Computed values

Formula & Space group & Method & Remark & Result \\
\hline
Sc2Ni2Rh4P & I4/mmm & r2SCAN & - & width of hyperbolic range 0.00 eV; mean interband ε2 from 800 to 2500 nm 31 \\
SrNiSn2 & Cmcm & r2SCAN & - & absorption of a small sphere in water (400 to 700 nm) 18 μm²/μm³; absorption of a small sphere in water (700 to 1350 nm) 9.1 μm²/μm³ \\
Hf3GaCN & P-3m1 & r2SCAN & - & plasma frequency 3.16 eV; rms Fermi velocity 4.38 ×10⁵ m/s; resistivity times mean free path 22.9 ×10⁻¹⁶ Ω m²; lowest plasma frequency 1.79 eV; highest plasma frequency 3.66 eV; resistivity times mean free path along best axis 17.4 ×10⁻¹⁶ Ω m² \\
ThCoGe & Cmcm & r2SCAN & - & electrons per atom (filled shells, Th 6d) 2.8; band centre from the Fermi level (filled shells, Th 6d) -2.49 eV; electrons per atom (filled shells, Th 5f) 0.5; band centre from the Fermi level (filled shells, Th 5f) -1.45 eV; electrons per atom (filled shells, Co 3d) 7.9; band centre from the Fermi level (filled shells, Co 3d) -1.66 eV \\
CaBi2NiO6 & P2_1/c & r²SCAN+U & - & hole mass (at 11° from the normal to the ab plane) 1.8 m_e; hole mass (along b) 3.8 m_e; hole mass (at 11° from a) 6.5 m_e \\
CeSeCl & P21/c & r²SCAN+rVV10 & - & electron density of states mass 16 m_e; effective density of conduction states at 300 K 1.6e+21 per cm³; distance to the next conduction band of its spin 0.00 eV; distance to the conduction bottom of the other spin 0.70 eV; hole density of states mass 24 m_e; effective density of valence states at 300 K 2.9e+21 per cm³ \\
Sc(BH4)3 & Fm-3c & r²SCAN + spin-orbit coupling & - & conduction spin splitting coefficient α 0.00 eV Å \\
TaNiSi & Pnma & r2SCAN & - & nearest neighbours (Ni–Si) 2.28 Å; nearest neighbours (Ta–Si) 2.62 Å \\
Ti3MnB4 & Pmmm & r2SCAN & metallic, and in good metals electrons carry most of the heat & bulk over shear modulus 1.20; longitudinal sound speed 9.48 km/s; transverse sound speed 5.96 km/s; mean sound speed 6.57 km/s; Debye temperature 915 K; minimum lattice thermal conductivity 2.6 W/(m K) \\
Zr5AlSb2 & I4/mcm & r2SCAN & - & elastic constant (C11) 225 GPa; elastic constant (C12) 89.8 GPa; elastic constant (C13) 60.1 GPa; elastic constant (C33) 194 GPa; elastic constant (C44) 48.0 GPa; elastic constant (C66) 80.1 GPa \\
Cs2AgLaBr6 & Fm-3m & r²SCAN+rVV10 & - & formation energy -1.83 eV per atom \\
Li2ZnSnF6 & R3 & r2SCAN & - & electron density of states mass 0.79 m_e; effective density of conduction states at 300 K 1.8e+19 per cm³; distance to the next conduction band 2.85 eV; hole mass 2.5 m_e; hole density of states mass 13 m_e; effective density of valence states at 300 K 1.2e+21 per cm³ \\